{"formula": "Mn3HgSTe3", "sg": "P3m1", "xc": "GGA-PBEsol", "density [g/cm³]": 5.644, "mean distance to the nearest neighbour [Å]": 2.589, "lattice constant a [Å]": 4.340, "lattice constant c [Å]": 14.07, "mean distance from the Mn site to its 4 nearest neighbours [Å]": 2.623}
{"formula": "2H-tantalum disulphide", "case": "P = 3 GPa", "xc": "PBE+D3(BJ)", "density of states within about 0.2 eV of the Fermi level [states/eV per atom]": 0.751}
{"formula": "Pb2BaC2O6F2", "sg": "R-3m", "case": "-2.25% isotropic strain within the (10-10) plane", "xc": "HSE06@PBE", "computed smallest direct gap [eV]": 5.249}
{"formula": "In8P3As5", "sg": "Amm2", "case": "Amm2 chemical order, 42% hetero-pairs", "xc": "HSE", "computed smallest direct gap [eV]": 0.716}
{"formula": "Mg3Zn5S8", "sg": "Pm", "case": "+1% biaxial strain in the (100) plane", "xc": "DFT-LDA", "volume [Å³ per atom]": 20.1}
{"formula": "RbCl (rubidium chloride)", "sg": "Pm-3m", "case": "uniaxial ε_[110] = +3.6%, ε_⊥ = 0", "xc": "SevenNet-l3i5 (machine-learned potential)", "lowest optical phonon at the zone centre (negative if imaginary) [cm⁻¹]": 63.07}
{"formula": "CuPt-ordered In2SbAs", "xc": "GGA-PBEsol", "volume [Å³ per atom]": 31.9}
{"formula": "TaMoIn6", "sg": "P4/mmm", "xc": "GGA-PBE", "lattice constant a [Å]": 4.228, "lattice constant c [Å]": 9.391, "density [g/cm³]": 9.553, "mean distance to the nearest neighbour [Å]": 2.990, "shortest distance from Ta to its first shell of neighbours [Å]": 2.990, "longest distance from Ta to its first shell of neighbours [Å]": 3.184}